Computed values

| compound | symmetry | functional | average electron effective mass [mₑ] |
|---|---|---|---|
| GaSbCl3I3 | P3 | PBE+D3(BJ) | 0.76 |